Computed values

With DFT-LDA, we obtain for Zr5TiZn2In4 in I4/mmm (remark: doubtful: it includes the strain energy of another functional's geometry) an energy of mixing from Zr3ZnIn2 and Ti3ZnIn2 in the P4/mmm structure of 7.123 meV/atom.